We ran transition-state theory on HSE06-D3(BJ)//r2SCAN+rVV10 on the etch step (*O)2SiF2 + COF2(g) → (*O)SiF3 + *OCOF (COF2 breaking the Si-O back bond; once the site has reacted with 1 HF) on amorphous SiO$_2$ surface with 4.1 fluorine atoms per square nanometer (central Si with r(Si–F) = 1.56, 1.57 Å and r(Si–O) = 1.60, 1.60 Å before reaction, scissile bond 1.60 Å, A$_{cell}$ = 1.45 nm²) (remark: r2SCAN+rVV10 missed its lab check on barriers; one patch of a glass that a learned potential made; one site of one small amorphous model; the surface is metastable, as it has a lower form) and found that its log10 of the forward rate per vacant site (s⁻¹) from the gas at a reactant partial pressure of 1 Torr and 25 °C is -30.4, its log10 of the forward rate per vacant site (s⁻¹) from the gas at a reactant partial pressure of 1 Torr and 250 °C is -17.2, its log10 of the forward rate per vacant site (s⁻¹) from the gas at a reactant partial pressure of 1 Torr and 600 °C is -10.0, its log10 of the forward rate constant (s⁻¹) at 25 °C, starting from the adsorbed reactant is -24.3, its log10 of the forward rate constant (s⁻¹) at 250 °C, starting from the adsorbed reactant is -9.1 and its log10 of the forward rate constant (s⁻¹) at 600 °C, starting from the adsorbed reactant is -1.0.